Computed values

crystal	space group	theory	imaginary part of the interband dielectric function at 0.5 eV	imaginary part of the interband dielectric function at 0.75 eV	imaginary part of the interband dielectric function at 1 eV	imaginary part of the interband dielectric function at 1.25 eV	imaginary part of the interband dielectric function at 1.5 eV	imaginary part of the interband dielectric function at 2 eV
ZrRhIn	P-62m	DFT-r2SCAN	59	41	22	12	14	26